Computed values

With DFT-PBEsol, we obtain for ScZrP2 [P4/mmm] a mean atomic volume of 18.0 Å3/atom.

Calculations on triclinic MgAgKSeS [P-1, no. 2] with DFT-r2SCAN yield an E$_{form}$ of -1.12 eV atom⁻¹.

Calculations on cubic SnAgY$_2$ [Fm-3m, no. 225] with TPSS yield a DOS within ~0.2 eV of E$_F$ of 0.961 states/eV per atom and an avg. Fermi velocity v$_F$ of 2.315 10⁵ m/s.

Calculations on HfSeS [P-3m1] (4 + 4 superlattice) with CAM-B3LYP (remark: doubtful: differences from other cells or methods may come from unequal k-meshes, smearings or other settings) yield a calculated band gap of 3.76 eV.

Calculations on γ-gallium(II) selenide [R3m, no. 160] (+0.8% [11-20] uniaxial strain) with rVV10 (remark: without LO-TO splitting) yield a highest-frequency Γ mode without LO–TO splitting of 286 cm-1. When unstrained GaSe (γ, R3m) is measured, the highest zone-centre phonon is 307.4 cm⁻¹ (single crystal, 298 K, A1 mode, Raman scattering).

Calculations on tetragonal ErTeF [P4/nmm, no. 129] with DFT-PBEsol yield a DOS within ~0.2 eV of E$_F$ of 2.678 states/eV per atom, a spin polarization near the Fermi level of -82.29 % and a largest local spin magnetic moment μ$_{spin}$ of 2.526 μ_B.

Calculations on rhombohedral barium fluorotitanate [R-3m, no. 166] (+1.2% [11-20] uniaxial strain) with DFT-r2SCAN (remark: without LO-TO splitting) yield a highest-frequency Γ mode without LO–TO splitting of 616 cm-1.

Calculations on MnCr2Se4 [P-1] (-2% biaxial strain in the (001) plane) with DFT (LDA) yield a largest local spin magnetic moment μ$_{spin}$ of 4.165 μ_B.

Calculations on Ta2Nb2Pt [Cm] (+1.2% uniaxial strain along [010]) with DFT-r2SCAN (remark: without LO-TO splitting) yield a highest-frequency Γ mode without LO–TO splitting of 238 cm-1.

With BLYP, we obtain for rhombohedral NiGeO$_3$ [R-3, no. 148] a largest local spin magnetic moment μ$_{spin}$ of 1.557 μ_B.

With DFT-HSE06, we obtain for triclinic Cu$_2$SrSiS$_3$Se [P1, no. 1] a calculated band gap of 2.60 eV.

Calculations on monoclinic B$_4$NP$_2$As [Pm, no. 6] with DFT-PBEsol yield a mean atomic volume of 10.5 Å3/atom.

With MACE-MPA-0 (machine-learned potential), we obtain for cubic InRh$_2$Cd [Fm-3m, no. 225] (remark: without LO-TO splitting) a highest-frequency Γ mode without LO–TO splitting of 165 cm-1.

Calculations on trigonal AgPt$_2$S$_3$ [P-3m1, no. 164] with r2SCAN+SOC yield a harmonic average of the effective mass of holes over crystal directions of 0.678 m_e.

Calculations on monoclinic AlNaS$_2$ [C2, no. 5] with DFT-r2SCAN yield a ⟨d⟩ from the S site to its 2 NNs of 2.258 angstrom.

With DFT-r2SCAN, we obtain for GaAl4N5 [I-4] (at 2.5 GPa) a dilatation ΔV/V of -1.163 %.